Crystal, Symmetry, System, Theory, Remark, Highest zone-center phonon frequency [cm⁻¹]
ordered Sn0.5Si0.5O2, Cmmm, -1.5% biaxial strain parallel to (001), rigid-ion Morse (force field), without LO-TO splitting, 973